Simulation summary

DFT-PBEsol gives AgIn4 [C2/m] an average distance from the Ag site to its 6 nearest neighbors of 2.939 Å. DFT-PBEsol gives AgCrMn3O8 [C2/m] an average distance from the Ag site to its 6 nearest neighbors of 2.494 Å.